aqueous Si-C bond scission in Si(OH)2F-CH3 (low-k OSG cluster model) by 2 HF, with 3 extra water molecules treated explicitly, 1 mol L⁻¹ preassembled etchant, via an associative pathway
functional: PBE0-D3(BJ)/SMD//B3LYP-D4
remark: this method missed its lab check; B3LYP-D4 and ωB97M-V disagree, so the saddle may be misplaced
free energy of activation ΔG_act (25 °C, max. rise from reactants or any prior minimum): 144.5 kJ mol⁻¹
log10 of the Eyring rate constant per bond (s⁻¹) at 25 °C and 1 M preassociated etchant: -12.5